Computed values

compound	space group	functional	450 nm reflectance [%]	550 nm reflectance [%]	633 nm reflectance [%]	650 nm reflectance [%]
UPS	P4/nmm	r2SCAN	30	32	44	46
Al$_2$Mg$_{10}$Ba	Fmmm	r2SCAN	80	80	79	79
ordered V$_2$W$_{2.5}$Mo$_{0.5}$	P4/mmm	r2SCAN	55	56	58	58
V3W2Cr4	P-3m1	r2SCAN	57	58	58	59